First-principles data

At the PBEsol level, orthorhombic Ni$_2$FeMn (Pmmm) ((010) biaxial strain, ε = +0.75%) shows a volume of 10.9 Å³/atom.
At the PBEsol level, AlB2-type titanium diboride ((11-20) plane strained biaxially by -3%, remaining dimensions unchanged) (remark: without LO-TO splitting) shows a highest-frequency Γ mode without LO–TO splitting of 989 cm⁻¹.